- Co(CO)2* on Al/Co-terminated CoAl(110) precovered with 13.2 Al*/nm², 0.91 nm² cell: optB88-vdW//rev-vdW-DF2 (remark: the same calculation in rev-vdW-DF2 missed its lab check on clean surfaces) formation energy ΔEf with respect to solid cobalt and gaseous CH4, H2O and H2 1.36 eV
- OH adsorbate on molybdenum (321) with ethylbenzene preadsorbed at an areal density of 1.2 nm⁻², 1.67 nm² cell, PhEt: ethylbenzene: optB88-vdW//rev-vdW-DF2 (remark: the same calculation in rev-vdW-DF2 missed its lab check on clean surfaces) energy of formation from H2O(g) and H2(g) -1.84 eV
- interstitial O near the interface of amorphous ZrO2 on amorphous Al2O3, 5.3 Å into the amorphous ZrO2 from interface 1, bonded to 1 O + 2 Zr at charge +2, bonded to 3 Zr at charge -2, Fermi level at the VBM of amorphous ZrO2, against O2 molecules: r²SCAN (remark: one site in one model; not checked against measurements) formation energy (q = +1) -0.12 eV, formation energy (q = 0) 0.53 eV
- CH3C(O)CHC(CH2)O on Al/Cu-terminated θ-CuAl2(101): RPBE//rev-vdW-DF2 (remark: the same calculation in rev-vdW-DF2 missed its lab check) formation energy referenced to gas-phase CH4, H2O and H2 5.88 eV